Task: estimate the rev-vdW-DF2 result for adsorbed AlH(CH3)Cl on Al-terminated NiAl(100) (remark: this method missed its lab check on binding energies).
Answer: Gibbs free energy change on adsorption (harmonic) at 200 °C and 10 Pa -1.19 eV, Gibbs free energy change on adsorption (harmonic) at 300 °C and 10 Pa -0.92 eV and Gibbs free energy change on adsorption (harmonic) at 400 °C and 10 Pa -0.66 eV